Calculated properties

Formula	Symmetry	Functional	Calculated least direct gap [eV]
AgSnCl3	R3c, no. 161	HSE06	4.28